First-principles data

At the DFT-r2SCAN level, Cs1 F6 Ge2 Tl1 (C2/c, monoclinic) shows an electrons per atom (filled shells, Ge 4s) of 1.5, a band centre from the valence band top (filled shells, Ge 4s) of -4.27 eV, an electrons per atom (filled shells, Ge 4p) of 1.1, a band centre from the valence band top (filled shells, Ge 4p) of -3.42 eV, an electrons per atom (filled shells, F 2p) of 5.6 and a band centre from the valence band top (filled shells, F 2p) of -4.11 eV.
According to DFT-r2SCAN, Cr5 Cs1 S8 (C2/m, monoclinic) has an electrons per atom (filled shells, Cs 5p) of 6.0, a band centre from the valence band top (filled shells, Cs 5p) of -8.21 eV, an electrons per atom (filled shells, Cr 3d) of 4.7, a band centre from the valence band top (filled shells, Cr 3d) of -2.22 eV, an electrons per atom (filled shells, S 3p) of 4.7 and a band centre from the valence band top (filled shells, S 3p) of -2.97 eV.
At the DFT-r2SCAN level, Ag3 Ba2 In4 Pt1 (P-4m2, tetragonal) shows an electrons per atom (filled shells, Ba 5p) of 6.0, a band centre from the Fermi level (filled shells, Ba 5p) of -13.80 eV, an electrons per atom (filled shells, Pt 5d) of 9.2, a band centre from the Fermi level (filled shells, Pt 5d) of -2.85 eV, an electrons per atom (filled shells, Ag 4d) of 9.8 and a band centre from the Fermi level (filled shells, Ag 4d) of -5.05 eV.
At the DFT-r2SCAN level, Ag1 O8 W2 Y1 (P-1, triclinic) shows an electrons per atom (filled shells, Ag 4d) of 9.8, a band centre from the valence band top (filled shells, Ag 4d) of -1.92 eV, an electrons per atom (filled shells, Y 4d) of 1.0, a band centre from the valence band top (filled shells, Y 4d) of -4.83 eV, an electrons per atom (filled shells, W 5d) of 3.1 and a band centre from the valence band top (filled shells, W 5d) of -5.71 eV.
At the r2SCAN+rVV10 level, Ac2 Cs3 Pr1 Se6 (C2/m, monoclinic) shows an electrons per atom (filled shells, Se 4p) of 4.8 and a band centre from the valence band top (filled shells, Se 4p) of -0.96 eV.
According to r2SCAN+U, FeP2O7 (P-1) has an electrons per atom (filled shells, Fe 3d) of 5.6, a band centre from the valence band top (filled shells, Fe 3d) of -5.93 eV, an electrons per atom (filled shells, P 3p) of 1.0, a band centre from the valence band top (filled shells, P 3p) of -5.46 eV, an electrons per atom (filled shells, O 2p) of 5.0 and a band centre from the valence band top (filled shells, O 2p) of -3.13 eV.
At the DFT-r2SCAN level, Fe2 Pu1 Si2 (C2/m, monoclinic) shows an electrons per atom (filled shells, Si 3p) of 2.9 and a band centre from the Fermi level (filled shells, Si 3p) of -3.26 eV.
According to r2SCAN+rVV10, inverse perovskite Ba3PbO (Pm-3m) has an electrons per atom (filled shells, O 2p) of 5.3 and a band centre from the Fermi level (filled shells, O 2p) of -3.90 eV.
According to r2SCAN+U, Sr2YFe2AlO7 (Ima2) has an electrons per atom (filled shells, O 2p) of 5.2 and a band centre from the valence band top (filled shells, O 2p) of -3.96 eV.
According to r2SCAN+rVV10, Ba2 Bi1 S6 Ta1 (C2/m, monoclinic) has an electrons per atom (filled shells, S 3p) of 4.9 and a band centre from the valence band top (filled shells, S 3p) of -2.02 eV.
At the DFT-r2SCAN level, B1 Cu1 In1 Rh2 (P4/mmm, tetragonal) shows an electrons per atom (filled shells, Rh 4d) of 8.3, a band centre from the Fermi level (filled shells, Rh 4d) of -2.96 eV, an electrons per atom (filled shells, Cu 3d) of 9.7, a band centre from the Fermi level (filled shells, Cu 3d) of -3.53 eV, an electrons per atom (filled shells, In 5s) of 1.1 and a band centre from the Fermi level (filled shells, In 5s) of -6.76 eV.
At the DFT-r2SCAN level, Cs1 H1 O7 S2 (P-1, triclinic) shows an electrons per atom (filled shells, Cs 5p) of 6.0, a band centre from the valence band top (filled shells, Cs 5p) of -5.08 eV, an electrons per atom (filled shells, H 1s) of 0.4, a band centre from the valence band top (filled shells, H 1s) of -8.71 eV, an electrons per atom (filled shells, S 3p) of 1.4 and a band centre from the valence band top (filled shells, S 3p) of -6.36 eV.
At the DFT-r2SCAN level, Co1 Eu1 O1 S1 (P6₃mc, hexagonal) shows an electrons per atom (filled shells, Eu 5d) of 1.2, a band centre from the Fermi level (filled shells, Eu 5d) of -4.45 eV, an electrons per atom (filled shells, Eu 4f) of 6.7, a band centre from the Fermi level (filled shells, Eu 4f) of -0.38 eV, an electrons per atom (filled shells, Co 3d) of 7.5 and a band centre from the Fermi level (filled shells, Co 3d) of -2.94 eV.
At the r2SCAN+rVV10 level, C₇H₅KO₅S (P-1, triclinic) shows an electrons per atom (filled shells, K 3p) of 6.0, a band centre from the valence band top (filled shells, K 3p) of -10.78 eV, an electrons per atom (filled shells, H 1s) of 0.6, a band centre from the valence band top (filled shells, H 1s) of -5.41 eV, an electrons per atom (filled shells, C 2p) of 2.7 and a band centre from the valence band top (filled shells, C 2p) of -4.19 eV.
According to DFT-r2SCAN, B6 Ge2 Ni21 (Fm-3m, cubic) has an electrons per atom (filled shells, B 2p) of 2.8 and a band centre from the Fermi level (filled shells, B 2p) of -4.90 eV.
At the DFT-r2SCAN level, HfPd6Ga (P4/mmm) shows an electrons per atom (filled shells, Ga 4p) of 1.9 and a band centre from the Fermi level (filled shells, Ga 4p) of -3.91 eV.